Calculated properties

O vacancy with added N near the interface of orthorhombic Hf0.5Zr0.5O2(100) on amorphous SiO2, in o-Hf0.5Zr0.5O2, 0.7 Å away from interface 1
functional: HISS
remark: one site in one model; shallow levels aren't counted; includes a wider rearrangement of the stack; its depth differs with its charge
preferred charge state with E_F at the top of the valence band of orthorhombic Hf0.5Zr0.5O2: 4 e
stable charge state with the Fermi level at the CBM of orthorhombic Hf0.5Zr0.5O2: -1 e